Simulation summary

antipolar orthorhombic (Pbca) HfO2 with C on 3.12% of the anion sites and compensating vacancies on 3.12% of the O sites, stress-free, Hf32C2O60 cell; r2SCAN+rVV10 (remark: not checked against measurements); shortest edge of the pseudocubic cell 5.022 Å; middle edge of the pseudocubic cell 5.071 Å; longest edge of the pseudocubic cell 5.199 Å
polar orthorhombic (Pca21) Hf0.5Zr0.5O2 with Y on 6.25% of the cation sites and Ta on 6.25% of the cation sites, in-plane lattice fixed to the polar phase's (001) plane at -2% biaxial strain, most stable orientation of this phase, one Hf14Zr14Y2Ta2O64 special quasirandom structure; GGA-PBEsol (remark: not checked against measurements); shortest edge of the pseudocubic cell 4.943 Å; middle edge of the pseudocubic cell 5.142 Å; longest edge of the pseudocubic cell 5.266 Å
antipolar Pbca phase of HfO2 with Y substituted on 12.5% of the cation sites and 3.12% of the O sites vacant for charge compensation, in-plane lattice fixed to the polar phase's (001) plane at +2% biaxial strain, most stable orientation of this phase, one Hf28Y4O62 special quasirandom structure; r²SCAN (remark: not checked against measurements); shortest edge of the pseudocubic cell 4.996 Å; middle edge of the pseudocubic cell 5.170 Å; longest edge of the pseudocubic cell 5.367 Å
P42/nmc tetragonal HfO2, Nd on 6.25% of cation sites, compensating O vacancies on 1.56% of O sites, in-plane lattice fixed to the polar phase's (001) plane at 0% biaxial strain, most stable orientation of this phase, one Hf30Nd2O63 special quasirandom structure; r²SCAN (remark: not checked against measurements; the tetragonal cell is distorted, and is tetragonal only on average); shortest edge of the pseudocubic cell 5.054 Å; middle edge of the pseudocubic cell 5.119 Å; longest edge of the pseudocubic cell 5.275 Å
polar orthorhombic (Pca21) HfO2 with Gd on 12.5% of the cation sites and compensating vacancies on 3.12% of the O sites, clamped to the polar phase's (001) plane at -2% biaxial strain, in its own lowest orientation, one quasi-random Hf28Gd4O62 cell; GGA-PBEsol (remark: not checked against measurements); shortest edge of the pseudocubic cell 4.962 Å; middle edge of the pseudocubic cell 5.145 Å; longest edge of the pseudocubic cell 5.289 Å
antipolar orthorhombic (Pbca) HfO2 with Si on 3.12% of the cation sites and Sn on 3.12% of the cation sites, stress-free, one quasi-random Hf30SiSnO64 cell; GGA-PBEsol (remark: not checked against measurements); shortest edge of the pseudocubic cell 4.982 Å; middle edge of the pseudocubic cell 5.045 Å; longest edge of the pseudocubic cell 5.200 Å
antipolar orthorhombic (Pbca) HfO2 with Al on 12.5% of the cation sites and W on 6.25% of the cation sites, stress-free, one quasi-random Hf26Al4W2O64 cell; r2SCAN+rVV10 (remark: not checked against measurements); shortest edge of the pseudocubic cell 4.943 Å; middle edge of the pseudocubic cell 5.004 Å; longest edge of the pseudocubic cell 5.171 Å
Sn-substituted Pbca Hf0.5Zr0.5O2 (antipolar orthorhombic), Sn/(all cations) = 6.25%, in-plane lattice fixed to the polar phase's (001) plane at +2% biaxial strain, most stable orientation of this phase, one Hf15Zr15Sn2O64 special quasirandom structure; GGA-PBEsol (remark: not checked against measurements); shortest edge of the pseudocubic cell 4.926 Å; middle edge of the pseudocubic cell 5.133 Å; longest edge of the pseudocubic cell 5.353 Å
monoclinic (P21/c) Hf0.5Zr0.5O2 with N on 3.12% of the anion sites and F on 3.12% of the anion sites, stress-free, one quasi-random Hf16Zr16O60N2F2 cell; HSE (remark: not checked against measurements); shortest edge of the pseudocubic cell 5.152 Å; middle edge of the pseudocubic cell 5.185 Å; longest edge of the pseudocubic cell 5.319 Å
Y,Nb co-doped antipolar orthorhombic Pbca ZrO2 with 6.25% Y and 6.25% Nb on the cation sites, in-plane lattice fixed to the polar phase's (001) plane at +2% biaxial strain, most stable orientation of this phase, one Zr28Y2Nb2O64 special quasirandom structure; LDA (remark: not checked against measurements); shortest edge of the pseudocubic cell 4.909 Å; middle edge of the pseudocubic cell 5.124 Å; longest edge of the pseudocubic cell 5.321 Å
vacancy-compensated La-doped Hf0.25Zr0.75O2 (monoclinic, P21/c) with 6.25% La on cation sites and 1.56% vacancies on O sites, stress-free, Zr23Hf7La2O63 SQS supercell, one configuration; GGA-PBEsol (remark: not checked against measurements); shortest edge of the pseudocubic cell 5.142 Å; middle edge of the pseudocubic cell 5.243 Å; longest edge of the pseudocubic cell 5.300 Å
monoclinic Hf0.5Zr0.5O2, space group P21/c, with La on 12.5% and Mo on 6.25% of cation sites, stress-free, Hf13Zr13La4Mo2O64 SQS supercell, one configuration; GGA-PBEsol (remark: not checked against measurements; the monoclinic phase is strongly distorted); shortest edge of the pseudocubic cell 5.166 Å; middle edge of the pseudocubic cell 5.200 Å; longest edge of the pseudocubic cell 5.443 Å
antipolar Pbca phase of Hf0.5Zr0.5O2 with Ba substituted on 3.12% of the cation sites and 1.56% of the O sites vacant for charge compensation, in-plane lattice fixed to the polar phase's (111) plane at -1% biaxial strain, most stable orientation of this phase, one Zr16Hf15BaO63 special quasirandom structure; GGA-PBEsol (remark: not checked against measurements); shortest edge of the pseudocubic cell 5.004 Å; middle edge of the pseudocubic cell 5.077 Å; longest edge of the pseudocubic cell 5.238 Å
Al,Nb co-doped antipolar orthorhombic Pbca HfO2 with 6.25% Al and 6.25% Nb on the cation sites, in-plane lattice fixed to the polar phase's (001) plane at 0% biaxial strain, most stable orientation of this phase, one Hf28Al2Nb2O64 special quasirandom structure; r2SCAN+rVV10 (remark: not checked against measurements); shortest edge of the pseudocubic cell 4.979 Å; middle edge of the pseudocubic cell 5.004 Å; longest edge of the pseudocubic cell 5.235 Å
monoclinic Hf0.5Zr0.5O2, space group P21/c, with Al on 6.25% and Ta on 6.25% of cation sites, in-plane lattice fixed to the polar phase's (001) plane at 0% biaxial strain, most stable orientation of this phase, one Hf14Zr14Al2Ta2O64 special quasirandom structure; r²SCAN (remark: not checked against measurements); shortest edge of the pseudocubic cell 5.010 Å; middle edge of the pseudocubic cell 5.264 Å; longest edge of the pseudocubic cell 5.274 Å
monoclinic Hf0.5Zr0.5O2, space group P21/c, with Ba on 6.25% and W on 6.25% of cation sites, stress-free, Hf14Zr14Ba2W2O64 SQS supercell, one configuration; GGA-PBEsol (remark: not checked against measurements); shortest edge of the pseudocubic cell 5.182 Å; middle edge of the pseudocubic cell 5.190 Å; longest edge of the pseudocubic cell 5.395 Å
antipolar Pbca phase of HfO2 with Er substituted on 6.25% of the cation sites and 1.56% of the O sites vacant for charge compensation, in-plane lattice fixed to the polar phase's (001) plane at +2% biaxial strain, most stable orientation of this phase, one Hf30Er2O63 special quasirandom structure; LDA (remark: not checked against measurements); shortest edge of the pseudocubic cell 4.900 Å; middle edge of the pseudocubic cell 5.091 Å; longest edge of the pseudocubic cell 5.297 Å
tetragonal (P42/nmc) HfO2 with Sc on 3.12% of the cation sites and V on 3.12% of the cation sites, stress-free, one quasi-random Hf30ScVO64 cell; r²SCAN (remark: not checked against measurements; the tetragonal cell is distorted, and is tetragonal only on average); shortest edge of the pseudocubic cell 5.060 Å; middle edge of the pseudocubic cell 5.082 Å; longest edge of the pseudocubic cell 5.215 Å
antipolar Pbca phase of ZrO2 with Ba substituted on 6.25% of the cation sites and 3.12% of the O sites vacant for charge compensation, in-plane lattice fixed to the polar phase's (001) plane at +2% biaxial strain, most stable orientation of this phase, one Zr30Ba2O62 special quasirandom structure; r²SCAN (remark: not checked against measurements); shortest edge of the pseudocubic cell 4.998 Å; middle edge of the pseudocubic cell 5.173 Å; longest edge of the pseudocubic cell 5.438 Å
antipolar orthorhombic (Pbca) ZrO2 with Lu on 6.25% of the cation sites and compensating vacancies on 1.56% of the O sites, clamped to the polar phase's (111) plane at 0% biaxial strain, in its own lowest orientation, one quasi-random Zr30Lu2O63 cell; r2SCAN+rVV10 (remark: not checked against measurements); shortest edge of the pseudocubic cell 5.048 Å; middle edge of the pseudocubic cell 5.112 Å; longest edge of the pseudocubic cell 5.265 Å
Ce-substituted HfO2 (monoclinic, P21/c) with a Ce cation fraction of 12.5%, in-plane lattice fixed to the polar phase's (001) plane at -2% biaxial strain, most stable orientation of this phase, one Hf28Ce4O64 special quasirandom structure; GGA-PBEsol (remark: not checked against measurements; the monoclinic phase is strongly distorted); shortest edge of the pseudocubic cell 4.970 Å; middle edge of the pseudocubic cell 5.160 Å; longest edge of the pseudocubic cell 5.441 Å
monoclinic (P21/c) Hf0.5Zr0.5O2 with Al on 6.25% and Ti on 3.12% of cation sites and compensating vacancies on 1.56% of O sites, stress-free, Zr15Hf14Al2TiO63 SQS supercell, one configuration; GGA-PBEsol (remark: not checked against measurements); shortest edge of the pseudocubic cell 5.101 Å; middle edge of the pseudocubic cell 5.146 Å; longest edge of the pseudocubic cell 5.288 Å
Ga,V co-doped antipolar orthorhombic Pbca HfO2 with 9.38% Ga and 9.38% V on the cation sites, stress-free, Hf26Ga3V3O64 SQS supercell, one configuration; GGA-PBEsol (remark: not checked against measurements); shortest edge of the pseudocubic cell 4.943 Å; middle edge of the pseudocubic cell 5.009 Å; longest edge of the pseudocubic cell 5.173 Å
P42/nmc tetragonal Hf0.5Zr0.5O2, Pr on 18.8% of cation sites, compensating O vacancies on 4.69% of O sites, stress-free, Hf13Zr13Pr6O61 SQS supercell, one configuration; HSE (remark: not checked against measurements; the tetragonal cell is distorted, and is tetragonal only on average; nearer to cubic than to tetragonal); shortest edge of the pseudocubic cell 5.175 Å; middle edge of the pseudocubic cell 5.186 Å; longest edge of the pseudocubic cell 5.206 Å
Mg,Ta co-doped antipolar orthorhombic Pbca Hf0.5Zr0.5O2 with 3.12% Mg and 6.25% Ta on the cation sites, stress-free, Zr15Hf14Ta2MgO64 SQS supercell, one configuration; r2SCAN+rVV10 (remark: not checked against measurements); shortest edge of the pseudocubic cell 4.999 Å; middle edge of the pseudocubic cell 5.056 Å; longest edge of the pseudocubic cell 5.227 Å
tetragonal (P42/nmc) ZrO2 with Ba on 6.25% of the cation sites and Nb on 12.5% of the cation sites, stress-free, one quasi-random Zr26Nb4Ba2O64 cell; HSE (remark: not checked against measurements; the tetragonal cell is distorted, and is tetragonal only on average); shortest edge of the pseudocubic cell 5.104 Å; middle edge of the pseudocubic cell 5.198 Å; longest edge of the pseudocubic cell 5.440 Å
antipolar Pbca phase of Hf0.5Zr0.5O2 with Y substituted on 12.5% of the cation sites and 3.12% of the O sites vacant for charge compensation, in-plane lattice fixed to the polar phase's (111) plane at 0% biaxial strain, most stable orientation of this phase, one Hf14Zr14Y4O62 special quasirandom structure; GGA-PBEsol (remark: not checked against measurements); shortest edge of the pseudocubic cell 5.058 Å; middle edge of the pseudocubic cell 5.124 Å; longest edge of the pseudocubic cell 5.228 Å
lanthanum-doped o-HfO2 (Pbcn), dopant content 6.25% of cation sites, compensating oxygen-vacancy content 1.56% of oxygen sites, in-plane lattice fixed to the polar phase's (001) plane at -2% biaxial strain, most stable orientation of this phase, one Hf30La2O63 special quasirandom structure; GGA-PBEsol (remark: not checked against measurements); shortest edge of the pseudocubic cell 4.943 Å; middle edge of the pseudocubic cell 5.154 Å; longest edge of the pseudocubic cell 5.696 Å
tetragonal Hf0.5Zr0.5O2:Sc,V (P42/nmc, 9.38% Sc and 9.38% V relative to all cations), stress-free, Hf13Zr13Sc3V3O64 SQS supercell, one configuration; GGA-PBEsol (remark: not checked against measurements); shortest edge of the pseudocubic cell 5.025 Å; middle edge of the pseudocubic cell 5.073 Å; longest edge of the pseudocubic cell 5.182 Å
antipolar Pbca phase of HfO2 with Ca substituted on 6.25% of the cation sites and 3.12% of the O sites vacant for charge compensation, in-plane lattice fixed to the polar phase's (111) plane at -2% biaxial strain, most stable orientation of this phase, one Hf30Ca2O62 special quasirandom structure; GGA-PBEsol (remark: not checked against measurements); shortest edge of the pseudocubic cell 4.975 Å; middle edge of the pseudocubic cell 5.064 Å; longest edge of the pseudocubic cell 5.203 Å
Zn,Mo co-doped antipolar orthorhombic Pbca ZrO2 with 6.25% Zn and 6.25% Mo on the cation sites, stress-free, Zr28Zn2Mo2O64 SQS supercell, one configuration; r2SCAN+rVV10 (remark: not checked against measurements); shortest edge of the pseudocubic cell 5.009 Å; middle edge of the pseudocubic cell 5.071 Å; longest edge of the pseudocubic cell 5.236 Å
polar orthorhombic (Pca21) ZrO2 with N on 3.12% of the anion sites and compensating vacancies on 1.56% of the O sites, sharing the in-plane lattice of the polar phase's (111) film at 0% biaxial strain, in the orientation where its own energy is lowest, Zr32O61N2 computational cell; LDA (remark: not checked against measurements); shortest edge of the pseudocubic cell 5.028 Å; middle edge of the pseudocubic cell 5.045 Å; longest edge of the pseudocubic cell 5.208 Å